DFT results

Crystal & System & Theory & Remark & Indium-115 quadrupolar coupling C_Q [MHz] \\
\hline
InGaZnO4 in a low-density amorphous state at 5.53 g/cm³ & In atom (bonded to 5 O at 2.07 to 2.21 Å), defect-free, quenched sample 3 & r2SCAN with semicore states & such values missed their lab check, which had only other elements; a learned potential made the glass & 331 \\